Calculated properties

## adsorbed SiBr$_{2}$ on Si-terminated NbSi$_{2}$(10-12)
detailed balance with unit sticking on RPBE//rev-vdW-DF2 results
remark: the same calculation in rev-vdW-DF2 missed its lab check on binding energies
common logarithm of the desorption rate coefficient k$_{des}$ in s⁻¹ at 200 °C: 4.2
common logarithm of the desorption rate coefficient k$_{des}$ in s⁻¹ at 300 °C: 6.4
common logarithm of the desorption rate coefficient k$_{des}$ in s⁻¹ at 400 °C: 7.9

## SiI$_{3}$OC(CH$_{3}$)(CHC(CH$_{3}$)(O)) on the Si-terminated PtSi(011) surface (b < a < c)
detailed balance with unit sticking on r2SCAN+rVV10//rev-vdW-DF2 results
remark: the same calculation in rev-vdW-DF2 missed its lab check on binding energies; a lower, chelated state may have been missed
common logarithm of the desorption rate coefficient k$_{des}$ in s⁻¹ at 200 °C: -13.6
common logarithm of the desorption rate coefficient k$_{des}$ in s⁻¹ at 300 °C: -7.8
common logarithm of the desorption rate coefficient k$_{des}$ in s⁻¹ at 400 °C: -3.7

## Ir(CH2CHCHCH2)Cp adsorbed on Ir(211)
detailed balance with unit sticking on optB88-vdW//rev-vdW-DF2 results
remark: the same calculation in rev-vdW-DF2 missed its lab check on binding energies
common logarithm of the desorption rate coefficient k$_{des}$ in s⁻¹ at 200 °C: -27.0
common logarithm of the desorption rate coefficient k$_{des}$ in s⁻¹ at 300 °C: -19.0
common logarithm of the desorption rate coefficient k$_{des}$ in s⁻¹ at 400 °C: -13.4

## CH$_{2}$CHCHO on Cu(111)
detailed balance with unit sticking on rev-vdW-DF2 results
remark: this method missed its lab check on binding energies
common logarithm of the desorption rate coefficient k$_{des}$ in s⁻¹ at 200 °C: 9.6
common logarithm of the desorption rate coefficient k$_{des}$ in s⁻¹ at 300 °C: 11.0
common logarithm of the desorption rate coefficient k$_{des}$ in s⁻¹ at 400 °C: 11.9